crystal  case  functional  remark  apparent activation energy relative to the gas-phase reactant [eV]
reaction Ru(C6H6)(chd)* → Ru(cyclo[CH2CHCHCHCHCH])(C6H6)* + H* on Ru(0001) precovered with 3.8 NH per nm²  1.59 nm² cell, chd: 1,3-cyclohexadiene  r2SCAN+rVV10//rev-vdW-DF2  the same calculation in rev-vdW-DF2 missed its lab check on clean surfaces' barriers; any barrier to entering the layer is left out  -0.20
C₂H₄* → CH₂CH* + H* on Rh(111) precovered with 4.0 CH/nm²  1.01 nm² cell  rev-vdW-DF2  this method missed its lab check on clean surfaces' barriers; any barrier to entering the layer is left out  -0.73
the reaction Si(CH3)3(N(CH3)2)* → Si(CH3)3* + N(CH3)2* on Mo(110)  -  RPBE//rev-vdW-DF2  a lower path, on which other bonds change too, may exist; only an estimate, as no saddle converged  1.75